Calculated properties

bare Pt(111), reaction HfCl4 → HfCl3* + Cl* at a full inhibitor layer of bis(dimethylamino)dimethylsilane (bound by SiMe2(NMe2)2 → SiC6H17N2* + ½ H2; 1.2 per nm²), less one molecule per cell,, 1.67 nm² cell by r²SCAN+rVV10 (remark: an unconfirmed saddle) → q<sub>Bader</sub> of the reacting Pt atom at the transition state 0.12 e, q<sub>Bader</sub> of the reacting Hf atom at the transition state 2.28 e, q<sub>Bader</sub> of the reacting Cl atom at the transition state -0.41 e